The recoil ejection of Si from the surface of Si0.5Ge0.5(100)-(2×1), with one H on each dimer atom (kick along the outward normal to the Si atom, which has 3 Si-Ge and 1 Si-Si bonds to the surface and lies 2.69 Å below the highest atom, 1.22 nm² cell at 0 K) was studied in r²SCAN, where its mean length of its Si-Ge bonds to the surface (before the kick) equals 2.40 Å and its length of its Si-Si bond to the surface (before the kick) equals 2.35 Å.